Calculated properties

TiAuIn in F-43m by DFT-PBEsol → electron band mass 0.56 mₑ